Calculated properties

Crystal; Space group; Functional; Remark; K0 [GPa]
RbCN; Pmmn; vdW-DF-cx; -; 17
VTi2C; P63/mmc; PET-OMat-S (machine-learned potential); -; 141
Hg5ZnS2Te4; P3m1; DFT (PBEsol); -; 47
AlWTaTi; F-43m; DFT (PBEsol); -; 191
Fe5Ge; P-3m1; DFT (PBEsol); -; 208
BeCdZnMgSe4; I-4; Hartree-Fock; -; 57
Sn3Ag2Sr; P6/mmm; HSEsol; -; 59
LaSeCl; Pmmn; DFT-LDA; doubtful: the cell is unstable against strain in DFT; 55
Rh5CoMoGe; Pmmm; PET-OMat-S (machine-learned potential); -; 218
AgZnPd10; C2/m; MACE-MPA-0 (machine-learned potential); -; 139
InGa3Te2S2; P3m1; PET-OMat-S+D3(BJ) (machine-learned potential); -; 26
Mo2NbTa3; P4/mmm; PET-OMat-S (machine-learned potential); -; 205
HfGeP; P4/nmm; HISS; -; 135
MoCo2Si3; P-4m2; PET-OMat-S (machine-learned potential); -; 184
AlB3As2P2; Fmm2; PET-OMat-S (machine-learned potential); -; 118
RuWN; P2/m; DFT (PBEsol); -; 348